{"compound": "CH3CHOH on the dmpd-covered Ru(0001) surface (1.3 dmpd nm⁻²)", "system": "1.59 nm² cell, dmpd: 2,4-dimethylpentadienyl", "method": "rev-vdW-DF2", "net Bader charge on the adsorbate [e]": -0.30, "work function change on adsorption [eV]": -0.19, "highest harmonic wavenumber of the adsorbate [cm-1]": 3430}
{"compound": "CFC(O)O(ads) on Ir(100)", "method": "rev-vdW-DF2", "net Bader charge on the adsorbate [e]": -0.80, "work function change on adsorption (one adsorbate per 1.19 nm²) [eV]": 0.53, "highest harmonic wavenumber of the adsorbate [cm-1]": 1753}
{"compound": "AlEt3 adsorbed on a free monolayer of WS2", "system": "coverage 0.72 per nm², intact", "method": "r2SCAN+rVV10", "net Bader charge on the adsorbate [e]": 0.00, "vacuum level shift on adsorption [eV]": 0.12}
{"compound": "Al(CH3)2 adsorbed on Al-terminated θ-CuAl2(001) precovered with 1.1 iPr-amd per nm²", "system": "1.83 nm² cell, iPr-amd: N,N'-diisopropylacetamidinate", "method": "rev-vdW-DF2", "net Bader charge on the adsorbate [e]": 0.23, "work function change on adsorption [eV]": 0.10, "highest harmonic wavenumber of the adsorbate [cm-1]": 2997}
{"compound": "EtSH adsorbed on bare Ag(111)", "system": "coverage 0.87 per nm², intact", "method": "r2SCAN+rVV10", "net Bader charge on the adsorbate [e]": 0.08, "work function change on adsorption [eV]": -0.68}
{"compound": "Zn(C2H5)2 adsorbed on Mo(110) precovered with 2.9 (CH3)3CN per nm²", "system": "1.75 nm² cell", "method": "rev-vdW-DF2", "remark": "an adsorbed state may be short-lived; only a state on top of the layer, and a chemisorbed one may have been missed; it may split as it lands", "net Bader charge on the adsorbate [e]": 0.00, "work function change on adsorption [eV]": 0.06, "highest harmonic wavenumber of the adsorbate [cm-1]": 2989}
{"compound": "SiH3 adsorbed on Si-terminated IrSi(011) (axes b < a < c) precovered with 5.7 F per nm²", "system": "1.57 nm² cell", "method": "rev-vdW-DF2", "remark": "the surface itself rearranges; the layer rearranges into a lower form than its reference; an adsorbed state may be short-lived", "net Bader charge on the adsorbate [e]": 0.68, "work function change on adsorption [eV]": -0.23, "highest harmonic wavenumber of the adsorbate [cm-1]": 2199}
{"compound": "CCHCHC on Rh(211) with 5.6 preadsorbed O atoms per nm²", "system": "1.07 nm² cell", "method": "rev-vdW-DF2", "remark": "the layer rearranges into a higher form than its reference, and a lower one may exist; the search may have missed a lower arrangement of the layer", "net Bader charge on the adsorbate [e]": -0.62, "work function change on adsorption [eV]": -0.44, "highest harmonic wavenumber of the adsorbate [cm-1]": 3064}